First-principles data

With DFT (PBE), we obtain for hexagonal erbium niobium indium carbide ErNbInC in P63mc, No. 186 a mean density of states in a window of roughly ±0.2 eV centred on EF of 0.937 states/eV per atom, a spin polarisation near the Fermi level of -47.18 % and a maximum spin magnetic moment on a single atom of 2.671 μ_B.
As measured, unstrained Pd3Fe (Cu3Au type, Pm-3m) has an ordered moment of 2.7 μB (for Fe). Calculations on L12 Pd3Fe in Pm-3m (+2.4% biaxial strain in the (001) plane) with DFT (PBEsol) yield a mean density of states in a window of roughly ±0.2 eV centred on EF of 0.950 states/eV per atom, a mean magnitude of the group velocity on the Fermi surface of 2.965 10⁵ m/s, a spin polarisation near the Fermi level of -47.50 %, a maximum spin magnetic moment on a single atom of 3.261 μ_B, an energy relative to the unstrained structure of 9.950 meV per atom and a direction-averaged in-plane stress σip (positive for tension) of 4.467 GPa.
With DFT (PBEsol), we obtain for trigonal hafnium niobium molybdenum carbide HfNbMo2C2 in P3m1, No. 156 a mean density of states in a window of roughly ±0.2 eV centred on EF of 0.446 states/eV per atom, an isotropically averaged Drude plasma energy of 3.230 eV, a free-carrier plasma energy in the ab plane of 3.443 eV, a bare c-axis plasma frequency ωp,c of 2.756 eV, a direction-averaged resistivity scaling figure of merit (ρ0λ) of 19.75 10⁻¹⁶ Ω m² and a resistivity–mean free path product in the basal plane of 16.96 10⁻¹⁶ Ω m².
With DFT (PBEsol), we obtain for trigonal GePb5 in P3m1, No. 156 a mean density of states in a window of roughly ±0.2 eV centred on EF of 0.265 states/eV per atom.
Calculations on rhombohedral BAlSb2 in R3m, No. 160 ((0001) biaxial strain, ε = -1%) with DFT (r2SCAN) yield a mean density of states in a window of roughly ±0.2 eV centred on EF of 0.028 states/eV per atom, an energy relative to the unstrained structure of 2.161 meV per atom and a direction-averaged in-plane stress σip (positive for tension) of -1.484 GPa.
With DFT (LDA), we obtain for V in Im-3m a mean density of states in a window of roughly ±0.2 eV centred on EF of 1.667 states/eV per atom and a mean magnitude of the group velocity on the Fermi surface of 4.227 10⁵ m/s.
With DFT (LDA), we obtain for orthorhombic nickel zinc gallium antimonide Ni3Zn3GaSb in Amm2, No. 38 (at a pressure of 12 GPa) a mean density of states in a window of roughly ±0.2 eV centred on EF of 0.362 states/eV per atom.
Calculations on ZrNbF6 in Fm-3m (+1% biaxial strain in the (111) plane, other dimensions held) with PW91 yield a mean density of states in a window of roughly ±0.2 eV centred on EF of 1.101 states/eV per atom, an energy relative to the unstrained structure of 2.442 meV per atom and a direction-averaged in-plane stress σip (positive for tension) of 1.816 GPa.